Simulation summary

Crystal, Space group, Case, Functional, Remark, Result
CdZn2O3 (100), Cmc21, 5.1 Å film, DFT (PBE), -, average nearest-neighbour interatomic distance 1.945 Å; slab thickness d between the centres of the outermost atoms 3.646 Å; minimum interatomic distance 1.867 Å
ZrN, -, "(10-10)-oriented slab, about 8 Å thick, with Ta for the outermost Zr", HSE06 hybrid DFT, doubtful: this k-mesh is coarse for a metal, electron work function 3.72 eV
ZnNi3O4, R-3m, -, HSE06 hybrid DFT, -, calculated largest gap near EF 3.542 eV; calculated highest occupied to lowest unoccupied eigenvalue gap 3.542 eV; max. atomic spin moment ms 1.653 μ_B
GaAg2Li, Fm-3m, "Sn-on-Ga substitution (Sn_Ga), 1 in 8", DFT (PBEsol), -, cell parameter a 6.287 Å; average distance from the dopant site to its 8 nearest neighbors 2.821 Å; ΔV_atom/V_atom 1.921 %